formula & space group & case & theory & result & lab value \\
\hline
fcc Al & - & (001) facet, t_film = 10.0 Å & MEAM (force field) & surface formation energy 0.85 J/m2 & Al (Fm-3m): mean surface energy = 0.98 J/m² \\
Sc2InGaAl4O12 & P1 & - & DFT (PBEsol) & calculated density 4.301 g/cm³; ⟨d_NN⟩ 1.827 Å; length of lattice vector a 6.214 Å; unit cell dimension b 6.467 Å; c-axis lattice parameter 6.595 Å; mean separation ⟨d⟩ between gallium and its 6 closest neighbors 2.026 Å & - \\